Simulation summary

LAK on r²SCAN geometries run on low-density amorphous InGaZnO4 (5.24 g/cm³), O atom (bonded to 2 In and 1 Zn; 2.69 Å from the defect) at interstitial H (charge -1; as H on metal; nearest metals In at 1.8 Å, Zn at 2.0 Å, Zn at 2.4 Å, Zn at 2.5 Å and In at 3.2 Å) (remark: such values missed their lab check; a learned potential made the glass; usually not the lowest form at this charge) finished: quadrupole coupling C_Q of ¹⁷O = 4.93 MHz